## single gas-phase pair of neutral S and W atoms, lowest electronic state found
scalar-relativistic r2SCAN results
energy gap between the two lowest electronic configurations found at 1.5 Å: 0.83 eV
energy gap between the two lowest electronic configurations found at 1.6 Å: 0.84 eV
energy gap between the two lowest electronic configurations found at 1.8 Å: 0.36 eV
energy gap between the two lowest electronic configurations found at 2 Å: 0.17 eV

## single gas-phase pair of neutral Kr and Ta atoms, lowest electronic state found
scalar-relativistic r2SCAN results
energy gap between the two lowest electronic configurations found at 3 Å: 0.12 eV
energy gap between the two lowest electronic configurations found at 3.25 Å: 0.12 eV
energy gap between the two lowest electronic configurations found at 3.5 Å: 0.07 eV

## single gas-phase pair of neutral Se and Rh atoms, lowest electronic state found
scalar-relativistic r2SCAN results
energy gap between the two lowest electronic configurations found at 0.3 Å: 0.77 eV
energy gap between the two lowest electronic configurations found at 0.5 Å: 0.43 eV
energy gap between the two lowest electronic configurations found at 0.8 Å: 0.38 eV
energy gap between the two lowest electronic configurations found at 0.9 Å: 0.49 eV
energy gap between the two lowest electronic configurations found at 1 Å: 0.22 eV
energy gap between the two lowest electronic configurations found at 1.1 Å: 0.98 eV

## single gas-phase pair of neutral Si and Ti atoms, lowest electronic state found
scalar-relativistic r2SCAN results
energy gap between the two lowest electronic configurations found at 0.9 Å: 0.24 eV
energy gap between the two lowest electronic configurations found at 1 Å: 0.13 eV
energy gap between the two lowest electronic configurations found at 1.1 Å: 0.56 eV
energy gap between the two lowest electronic configurations found at 1.2 Å: 0.37 eV
energy gap between the two lowest electronic configurations found at 1.3 Å: 0.26 eV
energy gap between the two lowest electronic configurations found at 1.4 Å: 0.17 eV

## single gas-phase pair of neutral S and Hf atoms, lowest electronic state found
scalar-relativistic r2SCAN results
energy gap between the two lowest electronic configurations found at 1.4 Å: 0.39 eV
energy gap between the two lowest electronic configurations found at 1.5 Å: 0.52 eV
energy gap between the two lowest electronic configurations found at 1.6 Å: 0.57 eV
energy gap between the two lowest electronic configurations found at 1.8 Å: 0.56 eV
energy gap between the two lowest electronic configurations found at 2 Å: 0.47 eV

## single gas-phase pair of neutral Ga and I atoms, lowest electronic state found
scalar-relativistic r2SCAN results
energy gap between the two lowest electronic configurations found at 0.45 Å: 0.13 eV
energy gap between the two lowest electronic configurations found at 0.5 Å: 0.74 eV
energy gap between the two lowest electronic configurations found at 0.6 Å: 0.05 eV
energy gap between the two lowest electronic configurations found at 0.7 Å: 0.02 eV
energy gap between the two lowest electronic configurations found at 0.8 Å: 0.43 eV
energy gap between the two lowest electronic configurations found at 0.9 Å: 0.80 eV

## an isolated pair of neutral Pd and Sb atoms, lowest electronic state found
scalar-relativistic r2SCAN results
energy gap between the two lowest electronic configurations found at 1.6 Å: 0.08 eV
energy gap between the two lowest electronic configurations found at 1.8 Å: 0.16 eV
energy gap between the two lowest electronic configurations found at 2 Å: 0.14 eV
energy gap between the two lowest electronic configurations found at 2.4 Å: 0.19 eV

## single gas-phase pair of neutral Li and Ag atoms, lowest electronic state found
scalar-relativistic r2SCAN results
energy gap between the two lowest electronic configurations found at 0.1 Å: 0.49 eV
energy gap between the two lowest electronic configurations found at 0.125 Å: 0.58 eV
energy gap between the two lowest electronic configurations found at 0.15 Å: 0.57 eV
energy gap between the two lowest electronic configurations found at 0.2 Å: 0.47 eV
energy gap between the two lowest electronic configurations found at 0.25 Å: 0.03 eV
energy gap between the two lowest electronic configurations found at 0.3 Å: 0.53 eV